RPBE + dilute-defect thermodynamics gives RhSi in Pnma (0.2 atomic percent excess rhodium) (remark: the same calculation in r2SCAN missed its lab check on diffusion in compounds; a lower path may exist) a sum of effective vacancy formation and migration energies for Rh vacancy diffusion along b at 300 °C of 5.98 eV, an E_a = E_f + E_m for diffusion along [010] mediated by Rh antisite-vacancy pairs at 300 °C, effective value of 0.74 eV, an E_a = E_f + E_m for diffusion along [010] mediated by Si antisite-vacancy pairs at 300 °C, effective value of 11.06 eV and an effective E_a of diffusion by the divacancy mechanism at 300 °C, b direction, sum of formation and migration energies of 4.46 eV.